Boltzmann equation in PET-MAD, on a structure that the potential relaxed and DFT didn't gives Be2TiO4 (beryllium titanium oxide) (Cmmm, #65) (temperature: 300, grain: 20) a wave-like tunneling fraction of κL at 300 K from the Boltzmann transport equation with a machine learning potential of 3.73 %, a relative contribution of four-phonon processes to the scattering of heat-carrying modes at 300 K, from the Boltzmann transport equation with a machine-learned potential of 8.3 %, a Λ50 at 300 K (phonon BTE, MLIP) of 24.4 nm, a κph(300 K) along a from Boltzmann transport with a machine-learned force field of 10.75 W m⁻¹ K⁻¹, a κL along b at 300 K (BTE, MLIP) of 14.13 W m⁻¹ K⁻¹ and a lattice thermal conductivity along [001] at 300 K obtained by solving the BTE with MLIP force constants of 32.49 W m⁻¹ K⁻¹.
Boltzmann equation in PET-OMat, on a structure that the potential relaxed and DFT didn't gives Mg2MnC3N6 (P-3m1, #164) (temperature: 300) a wave-like tunneling fraction of κL at 300 K from the Boltzmann transport equation with a machine learning potential of 9.00 %, a relative contribution of four-phonon processes to the scattering of heat-carrying modes at 300 K, from the Boltzmann transport equation with a machine-learned potential of 24.0 %, a Λ50 at 300 K (phonon BTE, MLIP) of 11.4 nm, a κph(300 K) along a from Boltzmann transport with a machine-learned force field of 9.28 W m⁻¹ K⁻¹, a κL along b at 300 K (BTE, MLIP) of 9.28 W m⁻¹ K⁻¹ and a lattice thermal conductivity along [001] at 300 K obtained by solving the BTE with MLIP force constants of 6.65 W m⁻¹ K⁻¹.
Boltzmann equation in PET-OMat, on a structure that the potential relaxed and DFT didn't gives SrCuO2 (strontium copper oxide) (Cmcm, #63) (temperature: 300) a wave-like tunneling fraction of κL at 300 K from the Boltzmann transport equation with a machine learning potential of 6.41 %, a relative contribution of four-phonon processes to the scattering of heat-carrying modes at 300 K, from the Boltzmann transport equation with a machine-learned potential of 8.0 %, a Λ50 at 300 K (phonon BTE, MLIP) of 22.5 nm, a κph(300 K) along a from Boltzmann transport with a machine-learned force field of 3.03 W m⁻¹ K⁻¹, a κL along b at 300 K (BTE, MLIP) of 4.90 W m⁻¹ K⁻¹ and a lattice thermal conductivity along [001] at 300 K obtained by solving the BTE with MLIP force constants of 6.54 W m⁻¹ K⁻¹.
Boltzmann equation in PET-OMat, on a structure that the potential relaxed and DFT didn't gives FeIn3O6 (Ia-3) (temperature: 300, grain: 50) a wave-like tunneling fraction of κL at 300 K from the Boltzmann transport equation with a machine learning potential of 10.12 %, a relative contribution of four-phonon processes to the scattering of heat-carrying modes at 300 K, from the Boltzmann transport equation with a machine-learned potential of 3.0 %, a Λ50 at 300 K (phonon BTE, MLIP) of 79.2 nm, a κph(300 K) along a from Boltzmann transport with a machine-learned force field of 7.73 W m⁻¹ K⁻¹, a κL along b at 300 K (BTE, MLIP) of 7.73 W m⁻¹ K⁻¹ and a lattice thermal conductivity along [001] at 300 K obtained by solving the BTE with MLIP force constants of 7.73 W m⁻¹ K⁻¹.
Boltzmann equation in PET-MAD, on a structure that the potential relaxed and DFT didn't gives NaCdSb (sodium cadmium antimonide) (Pnma, #62) (temperature: 300) a wave-like tunneling fraction of κL at 300 K from the Boltzmann transport equation with a machine learning potential of 14.00 %, a relative contribution of four-phonon processes to the scattering of heat-carrying modes at 300 K, from the Boltzmann transport equation with a machine-learned potential of 12.0 %, a Λ50 at 300 K (phonon BTE, MLIP) of 17.4 nm, a κph(300 K) along a from Boltzmann transport with a machine-learned force field of 0.70 W m⁻¹ K⁻¹, a κL along b at 300 K (BTE, MLIP) of 0.99 W m⁻¹ K⁻¹ and a lattice thermal conductivity along [001] at 300 K obtained by solving the BTE with MLIP force constants of 1.23 W m⁻¹ K⁻¹.
Boltzmann equation in PET-MAD, on a structure that the potential relaxed and DFT didn't predicts that Al2Si2O7 (C2/c, #15) (temperature: 300) has a wave-like tunneling fraction of κL at 300 K from the Boltzmann transport equation with a machine learning potential of 3.22 %, a relative contribution of four-phonon processes to the scattering of heat-carrying modes at 300 K, from the Boltzmann transport equation with a machine-learned potential of 8.0 %, a Λ50 at 300 K (phonon BTE, MLIP) of 86.6 nm, a κph(300 K) along a from Boltzmann transport with a machine-learned force field of 16.81 W m⁻¹ K⁻¹, a κL along b at 300 K (BTE, MLIP) of 16.79 W m⁻¹ K⁻¹ and a lattice thermal conductivity along [001] at 300 K obtained by solving the BTE with MLIP force constants of 16.05 W m⁻¹ K⁻¹.
Boltzmann equation in PET-MAD, on a structure that the potential relaxed and DFT didn't predicts that CuAuGa2Te4 (I-4) (temperature: 300) has a wave-like tunneling fraction of κL at 300 K from the Boltzmann transport equation with a machine learning potential of 16.13 %, a relative contribution of four-phonon processes to the scattering of heat-carrying modes at 300 K, from the Boltzmann transport equation with a machine-learned potential of 20.7 %, a Λ50 at 300 K (phonon BTE, MLIP) of 6.6 nm, a κph(300 K) along a from Boltzmann transport with a machine-learned force field of 0.74 W m⁻¹ K⁻¹, a κL along b at 300 K (BTE, MLIP) of 0.74 W m⁻¹ K⁻¹ and a lattice thermal conductivity along [001] at 300 K obtained by solving the BTE with MLIP force constants of 0.61 W m⁻¹ K⁻¹.
Boltzmann equation in PET-MAD, on a structure that the potential relaxed and DFT didn't gives Cs3CuGeTe4 (P212121, #19) (temperature: 300) a wave-like tunneling fraction of κL at 300 K from the Boltzmann transport equation with a machine learning potential of 46.75 %, a relative contribution of four-phonon processes to the scattering of heat-carrying modes at 300 K, from the Boltzmann transport equation with a machine-learned potential of 11.3 %, a Λ50 at 300 K (phonon BTE, MLIP) of 9.1 nm, a κph(300 K) along a from Boltzmann transport with a machine-learned force field of 0.24 W m⁻¹ K⁻¹, a κL along b at 300 K (BTE, MLIP) of 0.25 W m⁻¹ K⁻¹ and a lattice thermal conductivity along [001] at 300 K obtained by solving the BTE with MLIP force constants of 0.26 W m⁻¹ K⁻¹.